First-principles data

r2SCAN+U gives BaCo(AsO4)2 (R-3) a NN As–O separation of 1.67 Å, a NN Co–O separation of 1.86 Å and a NN Ba–O separation of 2.87 Å.

r2SCAN+U gives monoclinic Li2MnP2O7 (P21/c) a NN P–O separation of 1.51 Å, a NN Li–O separation of 1.92 Å and a NN Mn–O separation of 2.14 Å.

r2SCAN+rVV10 predicts that monoclinic LiCe5Te8 (C2) has a NN Li–Te separation of 3.08 Å and a NN Ce–Te separation of 3.17 Å.

r²SCAN gives hexagonal Ta4Al3 (P6/mmm) a distance between nearest tantalum atoms of 2.46 Å and a distance between nearest aluminum atoms of 2.56 Å.